DFT results

At the r²SCAN + spin-orbit coupling level, Lu3Ru in Pnma (r2SCAN structure, axes c < a < b) shows a product ρλ of resistivity and mean free path (constant mean free path, along a) of 56.7 ×10⁻¹⁶ Ω m², a product ρλ of resistivity and mean free path (constant mean free path, along b) of 31.7 ×10⁻¹⁶ Ω m², a product ρλ of resistivity and mean free path (constant mean free path, along c) of 43.9 ×10⁻¹⁶ Ω m² and a product ρλ of resistivity and mean free path (constant mean free path, from the conductivity's mean over directions) of 41.7 ×10⁻¹⁶ Ω m². At the rev-vdW-DF2 level, the reaction CH<sub>2</sub>CHO* + O* → CH<sub>2</sub>CO* + OH* on the Mo(110) surface shows a C-H distance in the transition state (breaking bond) of 1.57 Å, a H-O distance in the transition state (forming bond) of 1.28 Å, a magnitude of the transition state's imaginary frequency (rigid slab) of 1531 cm-1, a net Bader charge on the adsorbate in the transition state of -1.89 e and a zero-point correction to the forward barrier of -0.13 eV. At the CCSD(T)//ωB97X-D3(BJ) level, the fragmentation of an isolated TeH(NCO) molecule into TeH⁻ and NCO upon electron attachment (remark: not checked against measurements) shows a thermochemical threshold energy at 0 K of 0.42 eV. According to r²SCAN on HSE06 geometries, the complex formed by oxygen-site nitrogen and silicon-site phosphorus in alpha-quartz silicon(IV) oxide (charge +1, spin 1/2, about C1 symmetry, nucleus: O with 1 P at 1.53 Å and 1 Si at 1.68 Å, 2.53 Å from the atom with the most spin) (remark: in a test radical the isotropic part was over 25% off the all-electron value) has an isotropic ¹⁷O hyperfine coupling a of -4.68 MHz and an axial ¹⁷O hyperfine coupling b (A∥ = a + 2b) of -8.08 MHz. According to rev-vdW-DF2 on r²SCAN+rVV10 geometries, one Ru atom on free-standing graphene with a N-substituted C monovacancy (3 N atoms replacing the rim atoms) (remark: not checked against measurements) has a barrier to pass through the sheet from where it lands of 2.97 eV. According to HSE06 on r²SCAN geometries, an H atom (neighbours Zn at 1.74 Å (which has 4 O), Zn at 1.79 Å (3 O), Zn at 2.07 Å (4 O); nearest O at 2.46 and 2.54 Å) at interstitial H (charge 0; as H on metal; nearest metals Zn at 1.7 Å, Zn at 1.8 Å, Zn at 2.1 Å, Ga at 3.3 Å and Ga at 3.5 Å) in a-Ga-Zn-O (cation ratio Ga:Zn = 2:1) (remark: a learned potential made the glass; this form is never the stable one in HSE06) has an isotropic ¹H hyperfine coupling of 524 MHz, a principal ¹H hyperfine value (smallest in size) of 523 MHz, a principal ¹H hyperfine value (middle in size) of 524 MHz and a principal ¹H hyperfine value (largest in size) of 526 MHz. According to rev-vdW-DF2, BH<sub>3</sub> on Cl-precovered Ru(0001) (5.9 Cl/nm²) (slab cell with a surface area of 1.02 nm²) (remark: this method missed its lab check on clean surfaces) has an adsorption energy (negative if bound) of -2.22 eV and a change in adsorption energy from the clean surface (positive if weaker) of 0.79 eV. At the HSE06 ΔSCF on r²SCAN geometries level, the complex formed by nitrogen-site phosphorus and hydrogen in an interstitial position in wurtzite gallium mononitride in P6<sub>3</sub>mc (charge -1, atom: N with 4 Ga at 1.91 to 1.99 Å, 2.4 Å from the defect) (remark: such values missed their lab check) shows a core-level N 1s binding-energy shift (relative to the perfect crystal) of -0.95 eV. According to r²SCAN, an extra Ge atom in hydrogenated amorphous silicon nitride (SiN:H) with 20% H (charge 0, mean over cells' lowest sites) (remark: the glass is a bond-switching model; the guest binds to a flaw of the glass in some cells) has a Bader charge of Ge of 0.84 e and a net spin moment of 0 μB. According to B3LYP-D4/C-PCM, the intermediate in the aqueous cleavage of the Si-O bond of SiH3-OH by HF with H3O⁺ (3 further explicit waters, etchant at 1 mol/L, its parts already together, associative path; at this point: adduct) has a Si-O distance (bond to the leaving group) of 2.226 Å, a Si-F distance (new bond) of 1.686 Å and an angle between the new bond and the bond to the leaving group of 178 degrees. At the transition-state theory on optB88-vdW//r²SCAN+rVV10 level, bis(ethylbenzene)molybdenum adsorbed on a full inhibitor layer of butylphosphonic acid (bound by BuPO3H2 → PC4H10O3* + ½ H2; 5.6 per nm²) on bare TiN(100) (1.78 nm² cell) (remark: not checked against measurements; with estimated vibrations) shows a log10 of the rate constant of molecular desorption in s⁻¹ (150 °C) of 11.1 and a log10 of the rate constant of molecular desorption in s⁻¹ (250 °C) of 12.5. At the HSE06-D3(BJ)//r²SCAN+rVV10 level, the reaction Pb (adatom) + Ge (top layer) → Pb (top layer) + Ge (adatom) (an adatom's exchange into the top layer) on clean Si(001)-2×1 whose outermost atomic layer is Ge (in-plane supercell area 2.36 nm²) (remark: not checked against measurements) shows a reaction energy of 0.76 eV and a reaction energy (to the product, at the best site found) of 0.35 eV. According to a collision-limit estimate on r²SCAN-D4//PBE0-D3(BJ), the gas-phase reaction PH2(NEt2) → PH2 + NEt2 (remark: not checked against measurements) has a log10 of an upper bound on the high-pressure rate constant in s⁻¹ (200 °C) of -7.5, a log10 of an upper bound on the high-pressure rate constant in s⁻¹ (300 °C) of -2.9 and a log10 of an upper bound on the high-pressure rate constant in s⁻¹ (400 °C) of 0.3. According to ωB97M-V//r²SCAN+rVV10, the reaction SnH4(g) + H* → SnH3* + H2(g) (exchange with a surface group; the two bonds swap partners) at a surface Ge atom on H-covered Ge(110) (in-plane supercell area 1.36 nm²) (remark: not checked against measurements) has an activation barrier (from the adsorbed state) of 2.35 eV, a transition-state energy (relative to the separated reactants) of 2.13 eV and an overall barrier (largest rise from any state to a later one, desorption included) of 2.35 eV. At the HSE06 on r²SCAN+rVV10 geometries level, defective SrTiO<sub>3</sub> in the perovskite structure with 1 O vacancy and 1 Ti-site Mg per 4 f.u. (lowest in energy of the configurations tested, no applied stress, space group Pm) (remark: not checked against measurements) shows a calculated band gap of 3.24 eV. At the non-spin-polarized r²SCAN+rVV10//rev-vdW-DF2 in VASP level, the elementary step SiH<sub>2</sub>F* → SiH<sub>2</sub>* + F* on the NiSi(111) surface (remark: the same calculation in rev-vdW-DF2 missed its lab check; these minima needn't be the lowest) shows a forward barrier from the local minimum just before the transition state of 0.206 eV and a reverse barrier from the local minimum just after the transition state of 0.938 eV. According to PBE0-D3(BJ), the gas-phase reaction BH2OCH(CH2N(CH3)2)(CH3) → CH3CHCHN(CH3)CH3 + BH2OH (remark: not checked against measurements) has a reaction enthalpy at 298 K of 91.0 kJ/mol and a reaction entropy at 298 K and 1 bar of 210 J/(mol K). At the r²SCAN level, a germanium self-interstitial in zinc-blende SiGe (atomically ordered alloy, net magnetization 1 μB/cell (q = +1), 0 μB/cell (q = 0), metastable structure at q = +1) (remark: one charge is never the lowest (negative U); the same atoms are lower as another defect; one vibration describes it poorly; one charge would lose its carrier to a band; from an extrapolated curve; such barriers missed their lab check, and real ones can be far lower) shows a Marcus capture barrier (electron capture at charge +1) of 0.14 eV and a Marcus capture barrier (hole capture at charge 0) of 0.10 eV. According to r²SCAN, 4H-SiC (P63mc) with Sn on 1.56% of the C sites (7.6×10²⁰ cm⁻³) (periodic array of neutral dopants, site beside 4 Si (hexagonal), at the undoped r2SCAN lattice, a competing form, moved to the site beside 4 Si (quasi-cubic), site symmetry 3m) (remark: not checked against measurements) has an energy relative to the preferred form with site symmetry 3m of 0.03 eV, a mean nearest-neighbor distance of Sn of 2.275 Å, a shortest nearest-neighbor distance of Sn of 2.272 Å, a longest nearest-neighbor distance of Sn of 2.276 Å and a displacement of Sn from the lattice site of 0.04 Å. At the ωB97M-V/SMD//B3LYP-D4 level, the aqueous cleavage of the B-N bond of B(OH)2-NHB(NH2)2 (a cluster model of boron nitride) by water (3 further explicit waters, in pure water, associative path) (remark: this method missed its lab check) shows a gas-phase electronic part of the Gibbs energy barrier at 25 °C of 33.9 kJ/mol, a continuum solvation part of the Gibbs energy barrier at 25 °C of 11.8 kJ/mol, a zero-point part of the Gibbs energy barrier at 25 °C of -4.9 kJ/mol, a thermal enthalpy part of the Gibbs energy barrier at 25 °C of -6.0 kJ/mol and an entropic (-TΔS) part of the Gibbs energy barrier at 25 °C of 56.0 kJ/mol. At the HSE06 level, B on Si's site next to a vacancy of N in beta-Si3N4 in P63/m (charge +1, spin 1/2, on the N site with 3 Si at a mean 1.73 Å, about Cs symmetry, nucleus: N with 3 Si at 1.70 to 1.76 Å, 1.7 Å from the atom with the most spin, mean of 2 alike) (remark: this charge is never the stable one) shows a net p spin on the atom (in its PAW sphere) of 0.016 electrons. At the HSE06 on r²SCAN geometries (VASP) level, Sb substituting for Ga at the (110) antiphase boundary in gallium monoarsenide (GaAs) in F-43m (with an in-plane translation away from the ideal structure, q = 0) (remark: not checked against measurements; the reference site may not be converged) shows a segregation energy (on the site nearest the fault plane, negative if bound) of -0.588 eV. According to r²SCAN, Au substituting for Si at the Σ19 (331)[1-10] symmetric tilt grain boundary in diamond-cubic Si (substituting for Si 3.8 Å from the boundary plane, charge 0, one solute atom per 0.97 nm²) (remark: not checked against measurements) has a segregation energy from a substitutional site in bulk Si (negative if bound) of -0.12 eV. At the r²SCAN+rVV10//rev-vdW-DF2 level, RuCl₂(CO) on CsCl-type RuSi(110) terminated by both Ru and Si (remark: the same calculation in rev-vdW-DF2 missed its lab check) shows a formation energy (against Ru(s), CH4(g), H2O(g), HCl(g) and H2(g)) of 0.07 eV.